Relaxed structures from a DFT study of an ordered monolayer of the phosphonic acid C12H24F3O3P (R-PO(OH)2 → RPO3H* + ½ H2, R = 12,12,12-trifluorododecyl) on bare Ir(111)

They can include metastable forms, forms that only their symmetry keeps from distorting, and reference structures, such as a clean host or a free molecule. Many lattices were held, and may come from another functional. Learned potentials proposed many of the starting structures, and made any amorphous part.

A slab (24 C, 6 F, 46 H, 28 Ir, 6 O and 2 P atoms), relaxed in rev-vdW-DF2 with the first 14 atoms held:
112
Lattice="-9.4882 -2.3477 0 0 -4.6954 0 0 0 42" pbc="T T F"
Ir -6.777 -5.478 1
Ir -4.066 -5.478 1
Ir -8.133 -3.13 1
Ir -5.422 -3.13 1
Ir -2.711 -3.13 1
Ir 0 -3.13 1
Ir -1.355 -0.783 1
Ir -8.133 -6.261 3.213
Ir -6.777 -3.913 3.213
Ir -4.066 -3.913 3.213
Ir -1.355 -3.913 3.213
Ir -5.422 -1.565 3.213
Ir -2.711 -1.565 3.213
Ir 0 -1.565 3.213
Ir -8.126 -4.697 5.401
Ir -5.421 -4.699 5.444
Ir -1.365 -2.347 5.43
Ir -0.003 -0.002 5.399
Ir -2.704 -4.692 5.46
Ir -4.066 -2.355 5.451
Ir -6.758 -2.345 5.454
Ir -9.474 -5.487 7.563
Ir -4.073 -5.48 7.591
Ir -8.152 -3.127 7.569
Ir -1.332 -0.783 7.641
Ir -6.814 -5.478 7.664
Ir -5.427 -3.138 7.684
Ir -2.713 -3.127 7.672
O -1.045 -0.953 9.736
O -7.057 -5.341 9.822
O -5.354 -3.376 9.831
O -2.618 -3.03 9.838
H -7.474 -2.112 10.437
H -3.16 -4.511 10.474
P -6.507 -4.084 10.55
P -2.11 -1.736 10.511
O -3.32 -5.444 10.835
O -7.663 -3.028 10.834
H -0.619 -2.99 11.799
H -5.38 -5.6 11.918
C -1.396 -2.255 12.078
C -6.008 -4.728 12.157
H -0.082 -0.559 12.299
H -4.47 -3.244 12.506
H -6.93 -5.104 12.64
H -2.173 -2.807 12.637
C -0.79 -1.129 12.922
C -5.249 -3.775 13.084
H -1.583 -0.431 13.249
H -5.929 -2.999 13.482
H -3.905 -5.3 13.795
H -8.818 -4.804 13.787
C -0.056 -1.696 14.136
C -4.594 -4.55 14.231
H -8.102 -2.442 14.332
H -3.095 -3.052 14.675
H -5.367 -5.13 14.774
H -0.772 -2.245 14.78
C -8.803 -3.006 14.979
C -3.829 -3.675 15.223
H -0.031 -4.608 15.378
H -7.322 -4.395 15.711
H -4.524 -2.961 15.706
H -2.405 -5.199 15.803
C -8.034 -3.656 16.128
C -3.097 -4.485 16.293
H -6.57 -2.083 16.418
H -8.74 -4.243 16.749
H -1.59 -2.994 16.722
H -3.826 -5.109 16.848
C -7.273 -2.683 17.029
C -2.316 -3.618 17.28
H -7.98 -6.653 17.477
H -5.798 -4.125 17.677
H -3.007 -2.905 17.771
H -0.883 -0.441 17.855
C -6.505 -3.405 18.135
C -1.57 -4.42 18.345
H -5.022 -1.867 18.504
H -7.214 -4.021 18.725
H -0.06 -2.923 18.755
H -2.293 -5.04 18.913
C -5.741 -2.481 19.083
C -0.786 -3.543 19.319
H -6.445 -1.762 19.547
H -4.279 -3.949 19.71
H -1.476 -2.824 19.804
H -8.821 -2.688 19.913
C -4.998 -3.247 20.177
C -0.052 -4.343 20.394
H -3.525 -1.721 20.616
H -5.717 -3.88 20.732
H -8.048 -5.196 20.877
H -0.776 -0.288 20.929
C -4.26 -2.341 21.163
C -8.81 -5.803 21.402
H -4.974 -1.641 21.631
H -2.789 -3.819 21.816
H -0.035 -2.745 21.85
H -7.386 -2.614 22.107
C -3.547 -3.147 22.251
C -8.145 -6.618 22.512
F -1.915 -1.442 22.668
H -4.258 -3.776 22.81
F -6.505 -4.93 22.956
H -8.886 -2.534 23.054
C -2.84 -2.288 23.267
C -7.457 -5.758 23.54
F -3.693 -1.48 23.958
F -8.324 -4.929 24.192
F -2.147 -3.027 24.174
F -6.805 -1.794 24.479

A slab (24 C, 6 F, 46 H, 28 Ir, 6 O and 2 P atoms), relaxed in rev-vdW-DF2 with the first 14 atoms held:
112
Lattice="-9.4882 -2.3477 0 0 -4.6954 0 0 0 42" pbc="T T F"
Ir -6.777 -5.478 1
Ir -4.066 -5.478 1
Ir -8.133 -3.13 1
Ir -5.422 -3.13 1
Ir -2.711 -3.13 1
Ir 0 -3.13 1
Ir -1.355 -0.783 1
Ir -8.133 -6.261 3.213
Ir -6.777 -3.913 3.213
Ir -4.066 -3.913 3.213
Ir -1.355 -3.913 3.213
Ir -5.422 -1.565 3.213
Ir -2.711 -1.565 3.213
Ir 0 -1.565 3.213
Ir -8.131 -4.694 5.408
Ir -5.424 -4.696 5.437
Ir -2.711 -4.694 5.437
Ir -4.069 -2.355 5.444
Ir -6.767 -2.346 5.447
Ir -1.37 -2.342 5.444
Ir -0.002 -0.004 5.413
Ir -9.478 -5.473 7.567
Ir -6.788 -5.476 7.634
Ir -4.068 -5.485 7.583
Ir -8.153 -3.125 7.598
Ir -5.408 -3.131 7.671
Ir -2.718 -3.127 7.663
Ir -1.342 -0.779 7.651
O -6.938 -5.395 9.802
O -2.761 -3.252 9.819
O -1.253 -0.668 9.824
O -5.429 -3.287 9.884
O -7.963 -3.067 10.091
H -7.701 -2.079 10.099
H -0.573 -2.096 10.279
P -6.673 -3.998 10.389
P -1.608 -4.007 10.466
O -0.318 -3.052 10.518
H -5.457 -5.989 12.101
H -2.797 -5.121 12.169
C -1.969 -4.393 12.192
C -6.734 -4.227 12.178
H -7.735 -4.67 12.339
H -0.368 -1.146 12.365
H -2.338 -3.474 12.685
H -6.745 -3.235 12.663
C -5.648 -5.128 12.771
H -4.702 -4.563 12.823
C -0.762 -0.286 12.936
H -9.433 -6.584 12.97
H -6.964 -6.217 14.102
C -6.032 -5.619 14.17
H -4.648 -2.594 14.2
H -1.973 -1.442 14.297
C -1.114 -0.747 14.35
H -9.136 -4.676 14.459
H -6.285 -4.751 14.808
C -4.943 -1.748 14.854
H -1.455 -4.578 14.956
H -4.038 -1.123 14.969
C -9.448 -3.801 15.061
H -8.567 -3.13 15.105
H -6.235 -2.95 16.111
C -5.358 -2.282 16.225
H -3.849 -3.838 16.303
H -1.232 -2.55 16.417
H -8.444 -5.942 16.548
C -0.323 -1.92 16.47
H -5.703 -1.441 16.856
C -4.239 -3.028 16.951
H -3.391 -2.334 17.113
H -0.597 -1.044 17.092
C -8.703 -5.059 17.164
H -7.784 -4.443 17.213
H -5.475 -4.355 18.132
C -4.668 -3.615 18.296
H -3.032 -5.032 18.425
H -0.531 -3.763 18.515
C -9.087 -5.516 18.569
H -7.773 -2.54 18.657
H -5.115 -2.817 18.918
C -3.523 -4.272 19.067
H -9.33 -4.631 19.191
C -8.009 -6.342 19.268
H -7.071 -5.754 19.323
H -2.748 -3.511 19.283
H -4.709 -5.717 20.157
C -3.969 -4.923 20.375
H -9.362 -2.654 20.62
H -2.257 -1.54 20.556
C -8.42 -6.771 20.675
H -7.161 -3.833 20.835
H -4.506 -4.179 20.994
C -2.809 -0.812 21.18
H -8.654 -5.873 21.276
H -2.099 -4.704 21.435
C -7.36 -2.904 21.4
H -6.412 -2.34 21.433
H -3.923 -2.369 22.23
C -3.29 -1.497 22.46
F -1.279 -2.787 22.641
H -8.707 -3.882 22.804
C -7.808 -3.248 22.821
F -6.363 -5.141 22.967
H -3.898 -5.509 23.074
C -2.17 -1.983 23.339
H -8.063 -2.34 23.389
C -6.773 -3.989 23.617
F -5.631 -3.262 23.828
F -1.426 -0.956 23.85
F -2.614 -2.723 24.388
F -7.233 -4.377 24.837

A slab (24 C, 6 F, 46 H, 28 Ir, 6 O and 2 P atoms), relaxed in rev-vdW-DF2 with the first 14 atoms held:
112
Lattice="-9.4882 -2.3477 0 0 -4.6954 0 0 0 42" pbc="T T F"
Ir -6.777 -5.478 1
Ir -4.066 -5.478 1
Ir -8.133 -3.13 1
Ir -5.422 -3.13 1
Ir -2.711 -3.13 1
Ir 0 -3.13 1
Ir -1.355 -0.783 1
Ir -8.133 -6.261 3.213
Ir -6.777 -3.913 3.213
Ir -4.066 -3.913 3.213
Ir -1.355 -3.913 3.213
Ir -5.422 -1.565 3.213
Ir -2.711 -1.565 3.213
Ir 0 -1.565 3.213
Ir -9.482 -7.037 5.445
Ir -5.428 -4.694 5.414
Ir -2.703 -4.682 5.424
Ir -6.777 -2.35 5.421
Ir -4.068 -2.355 5.433
Ir -1.353 -2.345 5.429
Ir -8.14 -4.691 5.456
Ir -6.77 -5.478 7.594
Ir -4.063 -5.48 7.574
Ir -8.137 -3.136 7.639
Ir -5.396 -3.145 7.641
Ir -1.382 -0.772 7.601
Ir -9.484 -5.483 7.652
Ir -2.737 -3.135 7.657
O -0.088 -3.158 9.834
O -2.702 -2.967 9.816
O -6.677 -5.633 9.948
O -5.485 -3.261 9.91
O -8.057 -3.036 9.877
H -5.902 -5.007 10.079
O -1.236 -0.902 10.102
H -0.272 -0.594 10.105
P -6.724 -2.495 10.381
P -1.362 -2.498 10.363
H -5.253 -5.508 12.204
C -1.437 -2.641 12.169
C -6.715 -2.434 12.181
H -1.515 -3.715 12.42
H -2.394 -2.169 12.454
H -7.631 -1.893 12.477
H -0.116 -0.955 12.461
H -6.812 -3.466 12.561
H -4.591 -2.398 12.605
H -8.827 -4.864 12.711
C -5.47 -1.747 12.759
C -0.275 -1.958 12.898
H -4.27 -4.438 14.22
C -5.654 -1.41 14.237
H -6.584 -5.513 14.35
C -0.515 -1.796 14.401
H -8.723 -2.414 14.546
H -1.472 -1.26 14.548
H -5.821 -2.338 14.816
H -3.582 -1.251 14.843
C -4.496 -5.322 14.851
H -0.643 -2.788 14.88
H -7.94 -3.919 15.037
C -8.893 -3.358 15.099
C -4.796 -4.869 16.279
H -5.713 -4.246 16.272
H -3.375 -3.23 16.304
H -7.915 -5.969 16.596
H -0.662 -4.808 16.604
C -9.194 -3.017 16.558
H -5.041 -5.753 16.9
C -3.664 -4.089 16.943
H -2.767 -4.736 17.008
H -9.353 -3.946 17.14
H -7.148 -2.739 17.22
C -8.101 -2.174 17.216
C -4.029 -3.59 18.34
H -4.904 -2.914 18.268
H -2.512 -2.041 18.423
C -8.443 -6.435 18.639
H -9.395 -5.869 18.625
H -7.168 -4.683 18.663
H -4.363 -4.446 18.957
C -2.889 -2.869 19.057
H -2.04 -3.57 19.181
H -6.41 -6.137 19.327
C -7.364 -5.573 19.294
H -8.632 -2.633 19.266
H -4.112 -1.588 20.299
C -3.294 -2.323 20.425
H -1.673 -0.891 20.554
C -7.741 -5.131 20.706
H -8.692 -4.567 20.669
H -6.5 -3.355 20.808
H -3.721 -3.14 21.036
C -2.133 -1.679 21.181
H -7.946 -6.023 21.325
H -5.72 -4.828 21.412
C -6.675 -4.277 21.391
H -1.354 -2.437 21.366
H -3.296 -4.944 22.344
C -2.587 -1.073 22.509
F -0.625 -4.391 22.602
C -7.098 -3.916 22.816
H -8.002 -3.29 22.808
F -5.657 -2.014 22.913
H -3.103 -1.819 23.134
C -1.456 -0.529 23.339
H -7.335 -4.818 23.402
C -6.054 -3.157 23.585
F -4.907 -3.879 23.791
F -0.65 -1.518 23.831
F -1.891 -4.493 24.397
F -6.499 -2.754 24.803

A slab (24 C, 6 F, 46 H, 28 Ir, 6 O and 2 P atoms), relaxed in rev-vdW-DF2 with the first 14 atoms held:
112
Lattice="-9.4882 -2.3477 0 0 -4.6954 0 0 0 42" pbc="T T F"
Ir -6.777 -5.478 1
Ir -4.066 -5.478 1
Ir -8.133 -3.13 1
Ir -5.422 -3.13 1
Ir -2.711 -3.13 1
Ir 0 -3.13 1
Ir -1.355 -0.783 1
Ir -8.133 -6.261 3.213
Ir -6.777 -3.913 3.213
Ir -4.066 -3.913 3.213
Ir -1.355 -3.913 3.213
Ir -5.422 -1.565 3.213
Ir -2.711 -1.565 3.213
Ir 0 -1.565 3.213
Ir -5.427 -4.692 5.412
Ir -2.709 -4.689 5.418
Ir -6.776 -2.351 5.438
Ir -4.071 -2.357 5.441
Ir -1.356 -2.352 5.43
Ir -9.475 -2.345 5.439
Ir -8.14 -4.692 5.451
Ir -6.752 -5.485 7.589
Ir -4.067 -5.483 7.582
Ir -1.367 -0.785 7.576
Ir -8.133 -3.132 7.651
Ir -5.406 -3.143 7.671
Ir -2.728 -3.133 7.651
Ir -0.002 -3.136 7.654
O -5.452 -3.256 9.825
O -8.056 -3.031 9.777
O -2.674 -3.026 9.821
O -0.092 -3.184 9.873
H -2.347 -1.021 10.094
H -7.937 -5.499 10.265
O -1.478 -0.581 10.289
O -6.972 -5.228 10.412
P -1.428 -3.674 10.433
P -6.804 -3.63 10.427
H -3.611 -4.031 12.111
C -1.532 -3.398 12.211
C -6.798 -3.146 12.171
H -6.728 -2.045 12.174
H -8.938 -3.463 12.315
H -1.595 -2.305 12.348
H -5.869 -3.535 12.622
H -0.596 -3.734 12.69
C -2.758 -4.106 12.812
H -2.538 -5.183 12.92
C -8.036 -3.639 12.931
H -7.966 -4.735 13.059
H -3.573 -2.508 14.004
H -8.419 -6.594 14.162
C -3.161 -3.522 14.166
H -5.003 -4.676 14.251
C -8.217 -2.978 14.302
H -0.755 -1.374 14.469
H -2.262 -3.391 14.798
C -4.179 -4.372 14.927
H -7.274 -3.035 14.877
C -9.348 -3.615 15.113
H -3.697 -5.312 15.255
H -9.052 -4.645 15.389
H -5.283 -2.732 15.799
H -0.697 -4.223 16.089
C -4.759 -3.647 16.139
H -6.522 -4.896 16.328
C -0.257 -0.502 16.376
H -2.083 -1.637 16.604
H -3.931 -3.295 16.785
C -5.711 -4.5 16.974
H -8.845 -2.611 16.974
C -1.253 -1.274 17.242
H -5.17 -5.386 17.359
H -0.759 -2.183 17.64
H -6.888 -2.862 17.754
H -2.4 -4.297 17.995
C -6.323 -3.73 18.143
H -8.025 -5.041 18.408
C -1.838 -0.466 18.398
H -3.538 -1.774 18.689
H -5.51 -3.302 18.762
H -1.018 -4.73 19.005
C -7.23 -4.582 19.029
C -2.752 -1.292 19.304
H -6.646 -5.425 19.447
H -8.493 -2.979 19.745
H -2.171 -2.121 19.753
H -4.04 -4.378 19.969
C -7.868 -3.789 20.168
C -3.405 -5.168 20.415
H -9.48 -5.191 20.511
H -7.077 -3.284 20.754
H -5.054 -1.818 20.822
H -2.622 -4.637 20.985
C -8.712 -4.658 21.102
C -4.234 -1.325 21.376
H -8.074 -5.432 21.562
H -3.601 -2.128 21.787
H -0.606 -0.754 21.762
H -5.536 -4.446 22.163
C -9.391 -3.832 22.196
C -4.813 -5.195 22.526
F -1.6 -3.142 22.534
H -8.653 -3.265 22.784
F -6.521 -2.118 22.97
H -4.018 -4.65 23.061
C -0.681 -2.321 23.177
C -5.522 -6.04 23.552
F -9.373 -5.499 23.906
F -1.397 -1.562 24.05
F -4.683 -2.224 24.173
F -6.124 -5.297 24.514

A slab (24 C, 6 F, 46 H, 28 Ir, 6 O and 2 P atoms), relaxed in rev-vdW-DF2 with the first 14 atoms held:
112
Lattice="-9.4882 -2.3477 0 0 -4.6954 0 0 0 42" pbc="T T F"
Ir -6.777 -5.478 1
Ir -4.066 -5.478 1
Ir -8.133 -3.13 1
Ir -5.422 -3.13 1
Ir -2.711 -3.13 1
Ir 0 -3.13 1
Ir -1.355 -0.783 1
Ir -8.133 -6.261 3.213
Ir -6.777 -3.913 3.213
Ir -4.066 -3.913 3.213
Ir -1.355 -3.913 3.213
Ir -5.422 -1.565 3.213
Ir -2.711 -1.565 3.213
Ir 0 -1.565 3.213
Ir -8.122 -4.699 5.405
Ir -2.718 -4.689 5.432
Ir -6.771 -2.351 5.425
Ir -4.075 -2.338 5.448
Ir -1.369 -2.337 5.43
Ir -0.004 -0.003 5.408
Ir -5.421 -4.695 5.48
Ir -9.473 -5.475 7.567
Ir -8.153 -3.136 7.59
Ir -2.683 -3.114 7.602
Ir -1.313 -0.784 7.627
Ir -6.805 -5.483 7.659
Ir -4.078 -5.475 7.657
Ir -5.439 -3.134 7.655
O -2.805 -3.186 9.841
O -1.297 -0.575 9.761
O -6.963 -5.654 9.924
O -3.907 -5.467 9.885
O -5.405 -3.037 9.906
H -3.779 -2.894 9.977
H -7.64 -4.269 10.225
P -2.624 -4.75 10.293
O -7.913 -3.287 10.297
P -6.641 -2.343 10.497
H -1.14 -2.825 11.709
C -2.419 -4.555 12.067
H -0.273 -4.284 12.181
H -5.315 -5.131 12.348
C -6.525 -2.219 12.304
H -3.334 -4.068 12.446
C -1.183 -3.696 12.39
H -2.354 -0.852 12.543
H -7.495 -6.479 12.609
H -6.519 -3.255 12.694
H -4.414 -1.915 12.661
C -5.369 -1.403 12.878
H -0.018 -1.436 13.558
C -1.218 -3.222 13.84
H -2.173 -2.688 14.018
H -8.592 -5.19 14.113
C -0.064 -2.306 14.241
C -5.509 -5.863 14.389
H -4.307 -4.07 14.406
H -1.241 -4.095 14.519
H -6.477 -5.361 14.585
H -3.412 -5.532 14.822
H -5.565 -2.141 14.917
C -4.38 -5.016 14.977
H -8.451 -2.407 15.533
C -0.2 -1.838 15.688
H -1.162 -1.301 15.805
H -7.594 -3.846 16.098
C -8.552 -3.297 16.185
H -3.33 -2.883 16.34
H -0.276 -2.724 16.348
C -4.537 -4.674 16.458
H -5.503 -4.154 16.612
H -2.439 -4.315 16.86
C -3.405 -3.785 16.979
H -4.594 -5.602 17.059
H -7.359 -5.896 17.589
C -8.758 -2.86 17.634
H -0.195 -4.603 17.704
H -6.685 -2.713 18.211
C -7.591 -2.076 18.227
H -8.942 -3.756 18.258
H -2.352 -1.571 18.298
C -3.575 -3.358 18.435
H -4.538 -2.822 18.547
H -1.483 -2.999 18.874
C -2.449 -2.46 18.952
H -3.656 -4.253 19.08
C -7.861 -6.311 19.658
H -8.704 -5.594 19.661
H -6.24 -4.869 19.698
C -6.645 -5.679 20.334
H -8.202 -2.477 20.263
H -1.463 -4.914 20.379
C -2.675 -2.021 20.398
H -5.85 -1.743 20.431
H -3.637 -1.482 20.468
H -0.602 -1.675 20.907
H -2.79 -2.916 21.034
C -1.566 -1.143 20.975
H -7.701 -4.28 21.632
C -6.998 -5.123 21.714
F -5.01 -3.788 21.748
H -7.485 -5.888 22.338
F -0.453 -3.564 22.44
C -1.862 -0.79 22.436
H -2.765 -4.862 22.511
C -5.809 -4.639 22.493
F -4.996 -5.67 22.885
H -2.046 -1.698 23.032
C -0.76 -4.73 23.117
F -9.073 -3.086 23.19
F -6.159 -3.957 23.615
F -1.084 -4.366 24.387

A slab (12 C, 3 F, 23 H, 16 Ir, 3 O and 1 P atoms), relaxed in rev-vdW-DF2 with the first 8 atoms held:
58
Lattice="-5.4218 0 0 0 -4.6954 0 0 0 42" pbc="T T F"
Ir -2.711 -3.13 1
Ir 0 -3.13 1
Ir -4.066 -0.783 1
Ir -1.355 -0.783 1
Ir -4.066 -3.913 3.213
Ir -1.355 -3.913 3.213
Ir -2.711 -1.565 3.213
Ir 0 -1.565 3.213
Ir -0.006 -4.691 5.439
Ir -4.071 -2.35 5.419
Ir -2.705 -0.002 5.416
Ir -1.343 -2.342 5.456
Ir -2.73 -3.13 7.588
Ir -4.058 -0.792 7.58
Ir -5.403 -3.132 7.66
Ir -1.376 -0.779 7.655
O -5.261 -3.321 9.8
O -1.45 -0.673 9.827
H -2.015 -2.103 10.354
P -1.004 -4.039 10.486
O -2.261 -3.061 10.593
H -4.54 -1.295 11.606
H -3.836 -4.485 12.22
C -0.575 -4.465 12.179
C -4.663 -0.506 12.373
H -1.415 -0.395 12.532
H -0.602 -3.538 12.777
H -2.88 -2.366 13.353
H -5.376 -1.915 13.848
C -4.605 -1.124 13.774
C -3.247 -1.706 14.165
H -2.513 -0.883 14.257
H -4.899 -0.364 14.525
H -1.453 -3.584 15.142
H -3.972 -3.344 15.38
C -3.286 -2.483 15.483
C -1.915 -2.976 15.946
H -1.243 -2.108 16.094
H -3.727 -1.842 16.273
H -0.092 -0.151 16.947
H -2.613 -4.69 17.069
C -1.971 -3.801 17.232
C -0.599 -4.253 17.734
H -5.38 -3.364 17.9
H -2.47 -3.211 18.025
H -4.202 -1.411 18.829
H -1.292 -1.282 18.844
C -0.68 -0.377 19.022
C -4.734 -0.785 19.571
H -4.111 -4.582 19.724
H -1.223 -4.493 19.79
F -2.751 -2.659 20.649
H 0 -2.49 20.753
C -4.861 -1.551 20.891
C -3.536 -1.909 21.507
H -5.411 -0.956 21.64
F -2.788 -0.809 21.831
F -3.676 -2.645 22.645

A slab (12 C, 3 F, 23 H, 16 Ir, 3 O and 1 P atoms), relaxed in rev-vdW-DF2 with the first 8 atoms held:
58
Lattice="-5.4218 0 0 0 -4.6954 0 0 0 42" pbc="T T F"
Ir -2.711 -3.13 1
Ir 0 -3.13 1
Ir -4.066 -0.783 1
Ir -1.355 -0.783 1
Ir -4.066 -3.913 3.213
Ir -1.355 -3.913 3.213
Ir -2.711 -1.565 3.213
Ir 0 -1.565 3.213
Ir -4.074 -2.344 5.438
Ir -1.353 -2.349 5.415
Ir -2.718 -0.003 5.42
Ir -5.411 -4.691 5.456
Ir -2.707 -3.138 7.579
Ir -0.021 -3.124 7.646
Ir -1.376 -0.778 7.588
Ir -4.046 -0.784 7.667
O -0.128 -3.012 9.807
O -3.906 -0.997 9.829
H -0.661 -4.432 10.295
P -5.105 -1.688 10.479
O -0.924 -0.691 10.536
H -1.238 -3.24 12.183
H -4.041 -2.986 12.155
C -4.776 -2.161 12.193
H -4.3 -1.313 12.717
C -0.663 -2.598 12.875
H -1.293 -1.706 13.048
H -2.355 -4.405 13.945
H -5.252 -4.245 14.012
C -0.481 -3.366 14.184
C -1.831 -3.829 14.736
H -2.468 -2.944 14.934
H -5.379 -2.739 14.932
H -3.635 -1 15.68
H -1.111 -0.876 15.802
C -1.748 -4.686 15.997
C -3.12 -0.448 16.493
H -3.751 -4.256 16.697
H -1.236 -4.119 16.8
H -4.968 -2.314 17.467
H -2.445 -2.224 17.531
C -3.057 -1.325 17.743
C -4.43 -1.756 18.26
H -5.045 -0.857 18.462
H -2.523 -0.78 18.545
H -0.831 -3.628 19.332
H -3.746 -3.518 19.318
C -4.345 -2.61 19.525
C -0.291 -3.015 20.077
H -0.907 -2.114 20.245
H -3.787 -2.056 20.301
F -2.269 -0.211 21.13
H -5.018 -0.034 21.24
C -0.162 -3.794 21.389
C -1.486 -4.166 22
H -5.036 -3.206 22.145
F -2.236 -3.073 22.339
F -1.343 -0.223 23.126

A slab (12 C, 3 F, 23 H, 16 Ir, 3 O and 1 P atoms), relaxed in rev-vdW-DF2 with the first 8 atoms held:
58
Lattice="2.7109 4.6954 0 -2.7109 4.6954 0 0 0 42" pbc="T T F"
Ir 0 1.565 1
Ir -1.355 3.913 1
Ir 1.355 3.913 1
Ir 0 6.261 1
Ir 0 3.13 3.213
Ir -1.355 5.478 3.213
Ir 1.356 5.478 3.213
Ir 0 7.826 3.213
Ir 0.006 4.699 5.437
Ir 2.704 4.694 5.427
Ir 1.348 7.038 5.428
Ir -1.347 7.049 5.451
Ir 0.007 1.568 7.596
Ir -1.357 3.909 7.588
Ir 1.37 3.916 7.67
Ir 0.007 6.266 7.677
O 1.412 4.012 9.777
O 0.047 6.212 9.801
H -1.436 3.687 10.202
P 0.403 4.901 10.528
O -0.905 4.07 10.949
H 1.865 6.111 11.877
C 1.117 5.332 12.117
H -0.299 8.297 12.147
H 0.332 5.815 12.726
C 1.787 4.167 12.857
H 1.02 3.468 13.239
H -2.1 5.475 13.615
H -1.244 3.148 13.854
C 2.662 4.674 14.005
C -1.888 3.591 14.638
H 2.03 5.149 14.78
H 0.184 7.463 15.016
H -0.412 4.975 15.4
H 0.591 2.684 15.591
C -1.015 4.124 15.775
C -0.078 3.078 16.379
H -1.663 4.542 16.571
H -0.673 2.211 16.732
H 1.327 4.51 17.197
H -0.272 6.96 17.344
C 0.759 3.62 17.537
C -0.982 7.292 18.126
H 0.082 3.984 18.335
H -1.545 6.387 18.429
H 0.351 8.735 19.043
H 1.533 6.544 19.216
C -0.213 7.828 19.332
C 0.741 6.801 19.942
H 1.777 3.459 20.104
H 0.187 5.87 20.149
F 0.585 1.197 21.078
H -0.729 3.515 21.071
C -1.339 2.612 21.242
C -0.449 1.596 21.903
H 0.593 7.577 21.975
F 1.588 5.144 22.242
F 0.131 2.069 23.04

A slab (12 C, 3 F, 23 H, 20 Ir, 3 O and 1 P atoms), relaxed in rev-vdW-DF2 with the first 10 atoms held:
62
Lattice="-6.7773 2.3477 0 0 -4.6954 0 0 0 42" pbc="T T F"
Ir -2.711 -3.13 1
Ir 0 -3.13 1
Ir -4.066 -0.783 1
Ir -1.355 -0.783 1
Ir -5.422 1.565 1
Ir -1.355 -3.913 3.213
Ir -5.422 -1.565 3.213
Ir -2.711 -1.565 3.213
Ir 0 -1.565 3.213
Ir -4.066 0.782 3.213
Ir -4.068 -2.348 5.402
Ir -1.35 -2.346 5.442
Ir -5.433 -0.001 5.422
Ir -2.702 -0.003 5.425
Ir -0.014 -4.688 5.468
Ir -2.743 -3.13 7.601
Ir -4.06 -0.787 7.597
Ir -5.386 1.577 7.597
Ir -6.748 -0.777 7.664
Ir -1.371 -0.773 7.674
O -1.443 -0.885 9.844
O -6.596 -0.573 9.781
H -1.961 0.569 10.44
P -0.948 -2.189 10.52
O -2.177 -3.18 10.736
H -5.972 -2.36 11.41
H -5.017 0.88 11.681
C -0.351 -1.708 12.145
C -5.843 1.482 12.101
H -1.174 -1.145 12.622
H -0.206 -2.628 12.74
H -4.264 -1.028 12.866
H -3.349 -2.505 13.185
C -5.479 -2.711 13.499
C -4.19 -1.89 13.56
H -6.316 -2.103 13.897
H -5.388 1.12 14.188
H -2.623 0.269 14.397
H -1.744 -1.22 14.78
C -3.89 -1.392 14.976
C -2.595 -0.589 15.099
H -4.738 -0.773 15.331
H -3.844 -2.259 15.665
H -1.054 -3.112 15.983
H -0.185 -4.619 16.305
C -2.334 -0.084 16.518
C -1.029 -3.994 16.656
H -3.18 0.549 16.848
H -2.318 -0.945 17.214
H -6.243 0.488 17.59
H -5.38 -1.039 17.855
C -0.751 -3.533 18.088
C -6.213 -0.417 18.224
H -1.59 -2.908 18.447
H -0.731 -4.417 18.754
F -4.412 -2.989 19.019
F -3.557 -0.204 19.684
C -5.945 -0.014 19.677
C -4.608 0.649 19.882
H -6.716 0.687 20.038
H -5.964 -0.893 20.341
F -4.474 1.155 21.146

A slab (12 C, 3 F, 23 H, 20 Ir, 3 O and 1 P atoms), relaxed in rev-vdW-DF2 with the first 10 atoms held:
62
Lattice="-6.7773 2.3477 0 0 -4.6954 0 0 0 42" pbc="T T F"
Ir -2.711 -3.13 1
Ir 0 -3.13 1
Ir -4.066 -0.783 1
Ir -1.355 -0.783 1
Ir -5.422 1.565 1
Ir -1.355 -3.913 3.213
Ir -5.422 -1.565 3.213
Ir -2.711 -1.565 3.213
Ir 0 -1.565 3.213
Ir -4.066 0.782 3.213
Ir -1.358 -2.352 5.408
Ir -6.767 -2.349 5.418
Ir -4.072 -2.347 5.44
Ir -2.72 -0.002 5.426
Ir -5.409 0.009 5.462
Ir -2.676 -3.127 7.611
Ir -0.027 -3.122 7.597
Ir -4.055 -0.773 7.646
Ir -1.349 -0.783 7.592
Ir -5.455 1.571 7.676
O -3.934 -0.881 9.799
O -5.538 1.77 9.881
H -3.307 0.511 10.169
O -3.015 -3.209 10.255
P -4.291 -2.245 10.436
H -2.49 -0.837 11.928
C -4.372 -1.888 12.207
H -5.105 -1.069 12.328
C -2.968 -1.476 12.692
H -4.763 -2.766 12.75
H -2.333 -2.378 12.752
H -1.115 0.305 13.451
C -2.921 -0.723 14.02
H -3.586 0.162 13.972
C -1.49 -0.271 14.32
H -0.836 -1.162 14.39
H -3.309 -1.353 14.844
H -6.344 -0.721 14.899
H -2.003 -3.245 15.528
C -1.329 -4.123 15.582
H -5.994 -2.173 15.844
C -6.669 -1.295 15.79
H -4.75 0.667 16.38
H -1.658 -0.006 16.467
H -0.404 -1.918 16.988
C -6.496 -0.437 17.041
H -4.374 -0.798 17.29
C -5.067 0.065 17.255
H -0.039 -3.362 17.929
H -3.193 -2.629 17.912
C -4.909 0.893 18.531
H -5.61 1.749 18.506
C -3.482 -3.295 18.745
H -2.778 0.553 18.725
F -1.454 -1.26 19.348
H -5.221 0.283 19.401
C -3.34 -2.548 20.073
H -3.995 -1.661 20.102
C -1.937 -2.074 20.35
F -1.044 -3.105 20.463
H -3.627 -3.193 20.921
F -1.859 -1.351 21.506
